compound & symmetry & case & measured & theory & remark & E_form [eV/atom] \\
\hline
EuF2 & Fm-3m & - & formation enthalpy -1188 kJ/mol & GGA-PBEsol & - & -3.79 \\
rutile-type IrO2 & - & - & formation enthalpy -240.2 kJ/mol, or -0.8298 eV/atom & GGA-PBEsol & - & -0.89 \\
YSc2N3 & I4/mmm & - & - & GGA-PBE & doubtful: it includes the strain energy of another functional's geometry & -1.79 \\
HfZr2SnO8 & P-1, #2 & - & - & rSCAN & doubtful: it includes the strain energy of another functional's geometry & -3.33 \\
MnP-type IrSi & - & - & formation enthalpy -133.89 kJ/mol & GGA-PBE & doubtful: it includes the strain energy of another functional's geometry & -0.64 \\
SrCu2Ga & R-3m, #166 & - & - & PET-MAD-S 1.6 (machine-learned potential) & - & -0.29 \\
Ti3CN2 & P-3m1, #164 & - & - & GGA-PBE & - & -1.48 \\
In3AlGa2S6 & - & isolated sheet & - & SevenNet-l3i5 (machine-learned potential) & - & -0.61 \\
HfMoSi & Pnma, #62 & - & - & MACE-MPA-0 (machine-learned potential) & - & -0.72 \\
ordered Na2FeZn0.5Cd0.5As2 & I-42m, #121 & - & - & GGA-PBE & not the ground state; doubtful: it includes the strain energy of another functional's geometry & -0.22 \\
ordered Al1.5Ga0.5O3 & R3, #146 & - & - & SevenNet-0+D3(BJ) (machine-learned potential) & - & -2.84 \\
ordered GaP0.5As0.5 & Pmn21, #31 & - & - & GGA-PBEsol & - & -0.36 \\